With DFT (r2SCAN), we obtain for Ba3MgAg3 in C2/m, no. 12 a ρλ along the worst axis of 37.3 ×10⁻¹⁶ Ω m².

Calculations on Sr2Pd4InAs3 in P-4m2, no. 115 with DFT (r2SCAN) yield a ρλ along the worst axis of 23.3 ×10⁻¹⁶ Ω m².